Calculated properties

magnesium copper silicide MgCu$_6$Si$_2$ [P4/mmm] / r2SCAN / colour CIELAB (L*): 80 / colour CIELAB (a*): 4 / colour CIELAB (b*): 3 / colour CIELAB (C*): 5
potassium beryllium selenide K$_2$Be$_3$Se$_4$ [P2/c] / r2SCAN shifted to the HSE06 gap / refractive index at 589 nm (perpendicular to the bc plane): 2.18 / refractive index at 589 nm (along b): 2.24 / refractive index at 589 nm (along c): 2.24
cesium potassium zinc antimonide Cs$_2$K$_2$ZnSb$_2$ [R-3m] / r2SCAN+rVV10 / mean electron mass: 0.29 electron masses
La$_2$Cu$_3$Zn$_6$ intermetallic [P-62m] / r2SCAN / absorption of a small sphere in water (400 to 700 nm): 18 μm²/μm³ / absorption of a small sphere in water (700 to 1350 nm): 3.3 μm²/μm³
Rb$_3$TaTeSe$_3$ [R3m] / r2SCAN+rVV10 shifted to the HSE06 gap / onset of direct absorption at 1 per μm: 2.88 eV / calculated onset above band gap: 0.01 eV / onset of direct absorption at 10 per μm: 3.07 eV / direct absorption at 589 nm: 0.00 per μm / efficiency of an ideal solar cell 0.5 μm thick by direct absorption: 6.0 %
Zr$_3$FeRu$_2$ intermetallic [P4/mmm] / r2SCAN / states at the Fermi level: 0.32 per eV per atom
9R-BaMnO$_3$ [R-3m] / r2SCAN+U / bulk modulus: 118 GPa
yttrium boride YB$_{12}$ [Fm-3m] / r2SCAN / mean Bader charge (Y): 1.86 e / mean Bader charge (B): -0.15 e